First-principles data

According to r²SCAN-D4//PBE0-D3(BJ), gaseous RhI3 has an energy of the triplet relative to the singlet of 0.3 kJ/mol and an energy of the quintet relative to the singlet of 8.3 kJ/mol. According to PBE0-D3(BJ), gaseous [VMe4]2 (remark: a ground state's spin is unsure) has an energy of the triplet relative to the singlet of 0.0 kJ/mol.